## wurtzite zinc(II) oxide, +2.25% [0001]/[1-100] shear strain
rSCAN results
energy relative to the unstrained cell: 0.747 meV/atom
shear stress: 0.877 GPa

## tetragonal NaRaSF (No. 129)
GGA-PBEsol results
hole mass (harmonic mean over directions): 1.005 m_e
shear modulus (Hill average): 21.16 GPa
Young's modulus (Hill average): 54.12 GPa
elastic constant C11: 79.48 GPa
elastic constant C12: 18.27 GPa

## orthorhombic Al6Mn3V2Nb (No. 44)
HISS results
energy of mixing from VMnAl2 and NbMnAl2 in the F-43m structure: 9.585 meV/atom

## trigonal Al8YLa3 (No. 156)
r2SCAN meta-GGA results
density: 4.546 g/cm³
mean distance to the nearest neighbour: 2.973 Å
lattice constant a: 5.677 Å
lattice constant c: 9.440 Å
mean distance from the La site to its 16 nearest neighbours: 3.389 Å

## GaAlN2 (Pmc21)
HSE06 hybrid DFT results
computed smallest direct gap: 4.421 eV

## tetragonal FePrSi (No. 129)
PBEsol+DMFT results
largest lasting moment of a d shell in the paramagnet: 0.295 μB
largest instantaneous moment of a d shell: 1.716 μB
mass enhancement of the quasiparticles: 1.267

## tetragonal MnK2Cl4Br2 (No. 139), (001) biaxial strain, ε = +1.2%
HSE06 hybrid DFT results
net magnetic moment: 0.3 μB per atom

## hexagonal ZrHf3C2N2 (No. 187)
r2SCAN meta-GGA results
density of states within about 0.2 eV of the Fermi level: 0.233 states/eV per atom